Calculated properties

r²SCAN run on CrPt2Rh(212) surface [P4/mmm] finished: work function = 4.74 eV
r²SCAN run on Pd15P2 [R-3], (10-14) surface finished: work function = 4.93 eV
r²SCAN run on LuRu4Sn2Ta(211) surface [I4_1/amd] finished: work function = 3.89 eV
r²SCAN run on CFeTa(001) surface [P4/mmm] finished: work function = 4.00 eV
r²SCAN run on As2Hf3Sb(10-10) surface [P6_3/mmc] finished: work function = 4.17 eV
r²SCAN run on Al2N6W3(010) surface [Cm] finished: work function = 4.46 eV
r2SCAN+rVV10 run on Sb4Se4Sn(0001) surface [P-3m1] finished: work function = 3.75 eV
r²SCAN run on Fe2Ge(011) surface [Pbcm] finished: work function = 4.56 eV
r2SCAN+rVV10 run on CsI2Rb2(01-13) surface [P-3m1] finished: work function = 1.93 eV
r²SCAN run on AlGeMn2(112) surface [I4/mmm] finished: work function = 4.42 eV
r²SCAN run on CaNi4Si4(001) surface [I4/m], no spin finished: work function = 4.69 eV
r²SCAN run on Li7Nb12O24(001) surface [P-1] finished: work function = 3.36 eV
r²SCAN run on CMnV(101) surface [P2_12_12] finished: work function = 3.53 eV
r²SCAN run on V3CoNi2Si3 [P21/c], (011) surface finished: work function = 4.28 eV
r²SCAN run on Zr3O [R-3], (2-1-13) surface finished: work function = 3.56 eV
r²SCAN run on C3Mn3V2(111) surface [C2/m] finished: work function = 4.18 eV
r²SCAN run on GaPt(201) surface [P2_13] finished: work function = 4.80 eV
r²SCAN run on Ca6F24Pt5Rh(100) surface [P-1] finished: work function = 4.92 eV
r²SCAN run on alpha-BMo(001) surface finished: work function = 4.59 eV
r²SCAN run on Ni5Si(131) surface [Cmmm] finished: work function = 5.00 eV
r2SCAN+rVV10 run on AgKMnTe2(103) surface [P4/nmm] finished: work function = 3.86 eV
r²SCAN run on CoFeMn(10-12) surface [P-3m1] finished: work function = 4.84 eV
r²SCAN run on Ir2PtZr(110) surface [P4/mmm] finished: work function = 4.44 eV
r²SCAN run on GaNi(210) surface [P2_13], no spin finished: work function = 4.72 eV